Computed values

r²SCAN gives Au$_8$In$_3$ (C2/m, monoclinic) a C$_{44}$ of 23.8 GPa, a C$_{55}$ of 12.2 GPa, a C$_{66}$ of 23.6 GPa, a C$_{15}$ of -5.6 GPa, a C$_{25}$ of -0.5 GPa and a C$_{35}$ of -10.9 GPa. r2SCAN + spin-orbit coupling gives Rb$_2$AgAsS$_4$ (Fddd, orthorhombic) a spin-orbit-induced spin splitting in the valence band of 0.00 meV, a valence-band spin-splitting coefficient α of 0.00 eV Å, a CB spin splitting of 0.00 meV and a CB spin-splitting coefficient α of 0.00 eV Å. r²SCAN gives NdCoGe (P4/nmm, tetragonal) a K$_0$ of 76 GPa. r2SCAN+rVV10 shifted to the HSE06 gap gives TlHoS$_2$ (R-3m, rhombohedral) a refractive index at 589 nm (E ⊥ c) of 2.74 and a n$_c$(589 nm) of 2.85. r²SCAN predicts that Ca$_3$Pd$_5$Al$_2$ (P4/mbm, tetragonal) has a heat of formation of -0.74 eV atom⁻¹. r2SCAN + spin-orbit coupling predicts that Cr$_2$Ru$_2$N (R-3m, rhombohedral) has a MCA constant of 0.15 MJ/m³ and an anisotropy energy E$_{ani}$ of 0.027 meV per magnetic atom. r²SCAN gives Sr2PtCu3Sb4 (P-4m2) a heat of formation of -0.56 eV atom⁻¹. r²SCAN predicts that Ta$_4$Nb$_3$Ru (P4/mmm, tetragonal) has an average QTAIM charge of Ta of 0.22 e, an average QTAIM charge of Nb of 0.12 e and an average QTAIM charge of Ru of -1.27 e. r²SCAN gives Gd$_2$BiAuO$_6$ (P-1, triclinic) a m*$_{DOS}$ (electrons) of 0.89 m_e, a N$_c$ at 300 K of 2.1e+19 per cm³, a spacing of the two lowest conduction bands in the spin channel of the CBM of 0.56 eV, a m$_h$* of 1.6 m_e, a density-of-states mass m$_d$* for holes of 2.6 m_e and a N$_v$ at 300 K of 1e+20 per cm³. r2SCAN shifted to the HSE06 gap predicts that Eu(BF$_4$)$_2$ (C2/m, monoclinic) has a direct absorption edge (α = 1 μm⁻¹) of 5.04 eV, a computed absorption onset relative to the band gap of 0.29 eV, a direct absorption edge (α = 10 μm⁻¹) of 5.94 eV, an absorption coefficient at 589 nm from direct transitions of 0.00 per μm and an ideal PCE at 0.5 μm absorber thickness (direct transitions only) of 0.0 %. r2SCAN+rVV10 gives ordered Rb$_{0.5}$K$_{0.5}$FeS$_2$ (C2, monoclinic) a C$_{44}$ of 4.2 GPa, a C$_{55}$ of 19.1 GPa, a C$_{66}$ of 11.8 GPa, a C$_{15}$ of -6.5 GPa, a C$_{25}$ of -1.1 GPa and a C$_{35}$ of -7.2 GPa. r²SCAN gives Zr4MnBi (Pnma) a density of electronic states at ε$_F$ of 0.57 per eV per atom.